Simulation summary

Within HISS, an Al$_5$GaNi$_6$(010) slab (Cmmm, #65) (slab thickness = 18.3 Å) is found to have an electron work function of 4.9 eV.